With HSE06 on r²SCAN geometries, we obtain for an O atom (bonded to 3 Ga; 3.84 Å from the defect) at an O vacancy holding one H (charge -1; as H on metal; the missing O was bonded to 1 In and 2 Ga; nearest metals Ga at 1.6 Å, In at 1.7 Å, Ga at 2.2 Å, Ga at 3.3 Å and In at 3.4 Å) in amorphous oxide of In and Ga in the atomic ratio 1:5 (remark: such values missed their lab check; a learned potential made the glass; metals trap two of the electrons, and in HSE06 such forms are almost never as stable as charge +1; includes a lasting rearrangement of the glass) a quadrupole coupling C_Q of ¹⁷O of 6.75 MHz. With r²SCAN with HSE06 band edges, we obtain for an iridium substitutional on copper (IrCu) in cuprite (cuprous oxide) a zero phonon line (electron capture at charge +1) of 1.14 eV, a relaxation energy (electron capture at charge +1) of 0.06 eV and an emission width at 300 K (electron capture at charge +1) of 0.13 eV. Calculations on the reaction TiCl4(g) + 5/2 SiH3N(CH3)2(g) → TiSi2(s) + 5/2 CH3NCH2(g) + 1/2 SiCl2(g) + 7/2 H2(g) + 3 HCl(g) with rev-vdW-DF2 (remark: this method missed its lab check, putting depositions too far uphill) yield an electronic reaction energy of 6.33 eV, a reaction free energy with each gas at 1 bar (200 °C) of 2.15 eV, a reaction free energy with each gas at 1 bar (300 °C) of 1.41 eV and a reaction free energy with each gas at 1 bar (400 °C) of 0.65 eV. Calculations on a surface Si atom (bonded to O and 2 C, and to C of the adsorbate; 1.3 Å below the adsorbate-free surface's top heavy atom) beside reacted C2H2 (turned into C3H5 (with CH3 from the slab, on Si)) on (101) face of alpha-cristobalite SiO₂ with 2.4 O-bound trimethylsilyl groups and 2.4 OH groups per square nanometre (at a coverage of 0.61/nm²) with r²SCAN on r²SCAN+rVV10 geometries (remark: one of several forms of this termination; other products may be lower) yield a Bader charge of Si (ground state) of 2.90 e and a Bader charge of Si (with the core hole, counting its charge) of 2.20 e. Calculations on gaseous GeBr4 (name: germanium tetrabromide) with binary-encounter-Bethe (BEB) theory on G0W0 levels//ωB97X-D3(BJ) (remark: not checked against measurements) yield an electron-impact ionization rate coefficient (Maxwellian electrons, kT = 2 eV) of 5.3e-16 m³/s, an electron-impact ionization rate coefficient (Maxwellian electrons, kT = 3 eV) of 4.8e-15 m³/s, an electron-impact ionization rate coefficient (Maxwellian electrons, kT = 5 eV) of 3.2e-14 m³/s and an electron-impact ionization rate coefficient (Maxwellian electrons, kT = 10 eV) of 1.6e-13 m³/s. With PBEsol, we obtain for sphalerite-type Zn₀.₆₇Mg₀.₃₃O with Ca occupying 16.7% of the cation sublattice (cell and ions relaxed to zero stress, single Zn₂₄Mg₁₆Ca₈O₄₈ SQS cell) (remark: not checked against measurements) a lattice constant a of 4.650 Å. Calculations on the band of the rock of CH3 bonded to In (the highest in wavenumber of 3 such; one mode per cell) at the reacting site after the step InMe3 → InMe2* + Me* on clean Rh(111) (supercell cross-section 1.0 nm²) with r²SCAN+rVV10 (remark: not checked against measurements; the product may have lower forms) yield an infrared intensity (per cell, field normal to the surface) of 39 km/mol. With r2SCAN, we obtain for an O vacancy with 2 N in place of 2 O beside it near the interface of orthorhombic Hf0.5Zr0.5O2(100) on amorphous Al2O3 (0.7 Å into the a-Al₂O₃ from interface 1) (remark: one site in one model; a metastable level in HSE06; the same calculation in HSE06 missed its lab check) a transition level above valence band of orthorhombic Hf0.5Zr0.5O2 (+2/+1) of 1.75 eV and a transition level above valence band of orthorhombic Hf0.5Zr0.5O2 (+1/0) of 1.60 eV. Calculations on the band of the C-H stretch of CH3 bonded to N (the lower in wavenumber of 2 such; 2 modes per cell) at the reacting site before the step NMe2* → NMe* + CH3* (earlier: NMe2 is adsorbed alone) on clean Mo(110) (supercell cross-section 1.1 nm²) with PBEsol (remark: such values missed their lab check in r2SCAN+rVV10) yield a harmonic wavenumber (intensity-weighted mean) of 2746 cm-1. With PBEsol, we obtain for a MgO/ZnO superlattice (rock salt, (110) orientation) (2 and 2 cation planes in turn, stress-free, space group Pmmn, pseudocubic axes a ≤ b) (remark: not checked against measurements) a lattice constant a of 4.240 Å, a lattice constant b of 4.240 Å, a lattice constant c of 4.237 Å, a volume per formula unit of 19.04 Å³ and a largest deviation of a cell angle from 90° of 0.3 degrees. Calculations on the silicon-niobium pair (SiZr–NbZr) in monoclinic zirconia (P2₁/c) (charge -1, spin 1, about C1 symmetry, nucleus: O with 3 Zr at 2.13 to 2.25 Å and 1 Nb at 2.21 Å, 2.21 Å from the atom with the most spin) with PBEsol on HSE06 geometries yield an isotropic ¹⁷O hyperfine coupling a of 2.35 MHz, an axial ¹⁷O hyperfine coupling b (A∥ = a + 2b) of 1.46 MHz, a quadrupole coupling eQVzz/h of ¹⁷O of -1.03 MHz and a net spin on the atom (in its Voronoi cell) of 0.057 electrons. Calculations on AlH2Cp adsorbed on Al/Cu-terminated η2-CuAl(001) (axes b < c < a) with r²SCAN+rVV10//rev-vdW-DF2 (remark: the same calculation in rev-vdW-DF2 missed its lab check) yield a formation energy (against AlH2Cp(g)) of -2.39 eV and a formation energy (against Al(s), CH4(g) and H2(g)) of 5.02 eV. Calculations on an interstitial carbon atom (Cᵢ) in trimolybdenum silicide (Mo₃Si) (Pm-3n) (lowest-energy site, C coordinated by 1 Si and 1 Mo, C referenced to diamond) with r²SCAN+rVV10 on rescaled r²SCAN geometries (remark: not checked against measurements) yield a solution energy (without zero-point energy) of 3.64 eV. Calculations on an O atom (bonded to 2 Ga and 1 Zn at 1.88 to 1.97 Å) in amorphous In-Ga-Zn-O (In:Ga:Zn = 1:4:1) (non-defective cell, melt-quench realization 6) with HSE06 on r²SCAN geometries (remark: such values missed their lab check; a learned potential made the glass) yield a quadrupole coupling C_Q of ¹⁷O of 2.57 MHz. Calculations on an yttrium–oxygen divacancy (VY–VO) in cubic yttrium oxide (Ia-3) (S = 1/2 center of charge -2 and roughly C1 symmetry, on the Y site coordinated by 6 O at 2.28 Å on average) with r²SCAN on HSE06 geometries yield a net spin on all the O atoms of 0.29 electrons and a net spin on all the Y atoms of 0.70 electrons. With BEEF-vdW on rescaled rev-vdW-DF2 geometries, we obtain for one W-for-Al substitution 2.9 Å deep in NiAl(100) with Al termination (remark: the same calculation in rev-vdW-DF2 missed its lab check on pure metals; the clean slab may be magnetic) a substitution energy (W taken from solid W, Al returned to solid Al) of 2.38 eV.